Computed values

silicon, Fe-Ga pair (Fe(i)–Ga(Si)), charge 0, spin 3/2, about C3v symmetry, nucleus: Ga with 4 Si at 2.33 to 2.44 Å and 1 Fe at 2.49 Å, part of the defect, 2.49 Å from the atom with the most spin by hybrid DFT (HSE06) => ∫(ρ↑ − ρ↓) dV over the atom's Voronoi cell 0.025 electrons, s-projected spin magnetization within the atom's PAW sphere -0.003 electrons, atomic p spin population ρ_p (PAW sphere) 0.019 electrons, integrated d spin density inside the atomic PAW sphere 0.006 electrons
beta-silicon nitride, P-C pair (P(Si)–C(N)), charge +1, spin 1/2, on the N site with 3 Si at a mean 1.73 Å, about Cs symmetry, nucleus: Si with 3 N at 1.72 to 1.73 Å and 1 C at 1.84 Å, 1.84 Å from the atom with the most spin, mean of 2 alike by hybrid DFT (HSE06) => ∫(ρ↑ − ρ↓) dV over the atom's Voronoi cell 0.009 electrons, s-projected spin magnetization within the atom's PAW sphere -0.004 electrons, atomic p spin population ρ_p (PAW sphere) -0.006 electrons, integrated d spin density inside the atomic PAW sphere 0.007 electrons
4H-silicon carbide, H-C pair (H(i)–C(Si)), 4H polytype, charge 0, spin 1/2, on the hexagonal site of Si, about Cs symmetry, nucleus: Si with 4 C at 1.88 to 1.90 Å, 2.62 Å from the atom with the most spin, mean of 2 alike by DD-PBE0 on HSE06 geometries => ∫(ρ↑ − ρ↓) dV over the atom's Voronoi cell 0.036 electrons
monoclinic hafnium dioxide, N-C pair (N(O)–C(O)), charge 0, spin 1/2, on the O site with 4 Hf at a mean 2.20 Å and the O site with 3 Hf at a mean 2.08 Å, about C1 symmetry, nucleus: Hf with 6 O at 2.07 to 2.19 Å and 1 N at 2.35 Å, 2.99 Å from the atom with the most spin by DD-PBE0 on HSE06 geometries (remark: this charge is never the stable one) => ∫(ρ↑ − ρ↓) dV over the atom's Voronoi cell 0.028 electrons
quartz (silicon dioxide) in P3_221, Se substituting for O, charge -1, spin 1/2, about C1 symmetry, nucleus: Se with 2 Si at 2.15 to 2.43 Å, part of the defect, 2.43 Å from the atom with the most spin by PBEsol on HSE06 geometries (remark: this charge is never the stable one) => ∫(ρ↑ − ρ↓) dV over the atom's Voronoi cell 0.213 electrons
HZO in Pc, H-F pair (H(i)–F(O)), polar orthorhombic phase, Hf and Zr in alternate (001) planes, charge -1, spin 1/2, on the O site with 1 Hf and 2 Zr at a mean 2.11 Å, about C1 symmetry, nucleus: Zr with 1 H at 2.04 Å, 6 O at 2.06 to 2.55 Å and 1 F at 2.50 Å, 3.51 Å from the atom with the most spin by r2SCAN on HSE06 geometries (remark: this charge is never the stable one) => ∫(ρ↑ − ρ↓) dV over the atom's Voronoi cell 0.259 electrons
disilicon dinitride oxide in Cmc2_1, H-F pair (H(i)–F(O)), charge -1, spin 1/2, about Cs symmetry, nucleus: Si with 1 O at 1.64 Å and 3 N at 1.72 to 1.73 Å, 3.07 Å from the atom with the most spin, mean of 2 alike by DD-PBE0 on HSE06 geometries (remark: this charge is never the stable one) => ∫(ρ↑ − ρ↓) dV over the atom's Voronoi cell 0.008 electrons
gallium(III) phosphide, vacant P site, charge +2, spin 1/2, about C3v symmetry, nucleus: P with 4 Ga at 2.35 to 2.37 Å, 5.77 Å from the atom with the most spin, mean of 6 alike by PBEsol on HSE06 geometries (remark: this charge is never the stable one) => ∫(ρ↑ − ρ↓) dV over the atom's Voronoi cell 0.004 electrons